Computed values

1. CuP<sub>3</sub>Si<sub>2</sub> [Cmc2<sub>1</sub>]: r²SCAN+rVV10 density-of-states mass of the electrons 1.21 mₑ, electron mass in the lightest direction 0.37 mₑ, electron mass in the heaviest direction 0.40 mₑ, electrons' distance to the next band at their edge 0.04 eV, density-of-states mass of the holes 1.08 mₑ, hole mass in the lightest direction 0.42 mₑ